Simulation summary

ordered SnTe0.5S1.5 (C2); HSE06@PBE; calculated band gap: 2.28 eV
ordered InP0.5Sb0.25As0.25 (P-4m2), 2/2 SL; DFT-PBE; calculated band gap: 0.00 eV
ZnO; GW (G0W0@PBE); calculated band gap: 1.74 eV [observed: band gap = 3.44 eV (wurtzite, direct, low temperature)]
Al2AsPS4Se4 (P-4), 2 + 2 superlattice; DFT (LDA); calculated band gap: 1.14 eV